Simulation summary

* BaMoSbO₆ (space group P312, #149): r²SCAN+U Ba phonon band center 83 cm⁻¹, Mo phonon band center 261 cm⁻¹, Sb phonon band center 227 cm⁻¹, O phonon band center 436 cm⁻¹